Simulation summary

scalar-relativistic r2SCAN gives an isolated system of one neutral chromium atom and one neutral tantalum atom (lowest of the calculated electronic states) a highest occupied molecular orbital energy at a separation of 1.3 Å of -3.35 eV, a highest occupied molecular orbital energy at a separation of 1.4 Å of -3.60 eV, a highest occupied molecular orbital energy at a separation of 1.5 Å of -3.65 eV, a highest occupied molecular orbital energy at a separation of 1.6 Å of -4.04 eV, a highest occupied molecular orbital energy at a separation of 1.8 Å of -3.86 eV and a highest occupied molecular orbital energy at a separation of 2 Å of -3.71 eV.
DD-RSH-CAM gives La$_{\mathrm{Be}}$ in bromellite (beryllium monoxide) (remark: this charge state isn't settled) a nearest-neighbor La-O distance (charge state -5) of 2.21 Å and an off-center distance of the La dopant, charge state -5 of 0.20 Å.
HSE06 on r2SCAN geometries gives an In atom (bonded to 6 O at 2.06 to 2.52 Å) in amorphous InGaZnO4 (cooled at 270 K/ps) (defect-free, quenched sample 8) (remark: such values missed their lab check, which had only other elements; a learned potential made the glass) a ¹¹⁵In NQCC (C_Q) of 233 MHz.
transition-state theory on ωB97M-V//r2SCAN+rVV10 predicts that the reaction O-[C3H9Si]* + MoO2Cl2 → O-MoOCl2(O[C3H9Si])* at a full inhibitor layer of hexamethyldisilazane (bound by SiMe3(NHSiMe3) + H* → SiC3H9* + SiC3H11N; 2.8 per nm²) on amorphous SiO2 with 4.1 OH per nm² (1.45 nm² cell, gas at 10 Pa) (remark: not checked against measurements; one patch of a glass that a learned potential made; the slab has a lower form; with estimated vibrations) has a log10[k(400 °C)/s⁻¹] for the adsorbed precursor state reacting of 0.9.
PBEsol ΔSCF on HSE06 geometries gives an Al atom (bonded to 5 O at 1.82 to 1.97 Å; 1.6 Å from the defect's centre; 0.1 Å into the amorphous HfO2 from the interface) at an O vacancy (charge +1; spin moment 1 μB; 1.7 Å into the amorphous HfO2 from the interface) in a stack of amorphous HfO$_2$ on an amorphous Al$_2$O$_3$ substrate (remark: atoms' shifts narrowly missed their lab check; one small model of the interface; includes a wider rearrangement of the stack; the carrier is trapped on other atoms nearby; the frozen core made Al's shifts 12% off in test molecules; the band offset between the layers probably has the wrong sign) an initial-state term of the Al 2p XPS chemical shift, measured from the mean peak position within the amorphous Al$_2$O$_3$ layer of the model without the defect of 0.69 eV and a final-state term in ΔE$_B$(Al 2p), taking the interior mean of the defect-free amorphous Al$_2$O$_3$ as zero of -0.29 eV.
r2SCAN+rVV10 gives the etch step *ReCl4 + *Cl → ReCl5(g) (the Re is an adatom, and takes Cl from the terrace) on Re(0001) with 1.0 Cl per nm² on its terrace (1.05 nm² cell) (remark: not checked against measurements; a structure isn't fully relaxed; the open-shell product is less sure) a negative of the adsorption energy of the gaseous product in its most stable adsorbed form found of 5.73 eV.
HISS gives Sb$_{\mathrm{Si}}$ in beta-trisilicon tetranitride (spin magnetic moments of 1 and 0 μB in charge states 0 and -1, respectively, metastable in charge state 0) (remark: it has rearranged away from the named sites; one charge is never the lowest (negative U); from an extrapolated curve; such barriers missed their lab check, and real ones can be far lower) a hole capture barrier E$_b$ (classical, CCD, initial charge state q = -1) of 0.48 eV.
HSE06 on r2SCAN geometries predicts that Si$_3$Ge (P-4m2) doped with gallium to 7.5×10²⁰ cm⁻³ (2.08% of the silicon sites) (ordered alloy, periodic array of neutral dopants, site beside 2 Si and 2 Ge, at the undoped r2SCAN lattice, site symmetry mm2, no spin-orbit coupling) (remark: not checked against measurements; another form is close in energy, and other methods may prefer it) has an E$_V$ − E$_F$ of 0.278 eV and an E$_C$ − E$_F$ of 1.090 eV.
transition-state theory on optB88-vdW//r2SCAN+rVV10 gives the reaction [C4H9S]* + MoCl5 → Cl* + [C4H9S]MoCl4 at a full inhibitor layer of butanethiol (bound by BuSH + OH* → C4H9S* + H2O; 3.3 per nm²), less one molecule per cell, on OH-terminated amorphous HfO$_2$ (6.7 OH nm⁻²) (lateral cell area 1.19 nm², under 10 Pa of gas) (remark: not checked against measurements; from a constrained structure, not a true saddle; in the adsorbed product the ligand only bridges to the surface; one patch of a glass that a learned potential made; the products lie above the transition state; with estimated vibrations) a log10 of the net turnover frequency in s⁻¹ at 250 °C, neglecting competing reactions of 4.1, a log10 of the net turnover frequency in s⁻¹ at 400 °C, neglecting competing reactions of 4.1 and a log10 of the net turnover frequency in s⁻¹ at 550 °C, neglecting competing reactions of 4.0.
HSE06 on r2SCAN+rVV10 geometries gives a 180° domain wall on the (110) plane of Pca2_1 ZrO$_2$ (with the tetragonal pattern reversed and the polar layers in register) (remark: not checked against measurements) a theoretical VBM–CBM gap (of a single domain, on the supercell's k-mesh) of 5.57 eV, a theoretical VBM–CBM gap (with the walls, on the supercell's k-mesh) of 5.55 eV, a ΔE$_{VBM}$ relative to a single domain of -0.03 eV and an E$_c$ − E$_c$(single domain) of -0.04 eV.
r2SCAN+rVV10 gives SiMe2Cl2 adsorbed on bare cubic TaN(100), distorted (coverage 0.65 per nm², intact) (remark: partly dissociated, with a bond stretched by over 18%; the thin slab distorts; the surface is metastable, as it has a lower form; at best metastable, as a reacted form is lower in r2SCAN+rVV10) a shortest bond length between an Cl atom of the adsorbate and an Ta atom of the surface of 2.55 Å, a shortest bond length between an Si atom of the adsorbate and an N atom of the surface of 1.76 Å, a largest Si-Cl bond length change, adsorbed minus free molecule of 0.371 Å and a largest Si-C bond length change, adsorbed minus free molecule of 0.017 Å.
transition-state theory on r2SCAN+rVV10 predicts that the reaction TaCl5 → TaCl4* + Cl* on bare Ru(0001) (1.01 nm² cell, gas at 10 Pa) (remark: this method missed its lab check on sticking probabilities) has an E$_a$(from adsorbed state, 250 °C) in the Arrhenius rate law of 0.14 eV, a log10(A / s⁻¹) for the reaction from the adsorbed state at 250 °C of 12.6, a log10[k(250 °C)/s⁻¹] for the adsorbed precursor state reacting of 11.3, a log10(k$_{rev}$/s⁻¹) at 250 °C of 4.5 and a log10 of the reaction probability per surface collision at 250 °C of 0.0.